AlInN2 (No. 156), -1% biaxial strain in the (10-10) plane by HSE06@PBE => calculated energy gap 2.10 eV [experimental value: Al0.5In0.5N (alloy, wurtzite, P63mc): optical gap 2.56 eV (film, sputtered on sapphire, degenerate n-type 10^20-10^21 cm-3, Burstein-Moss shifted)]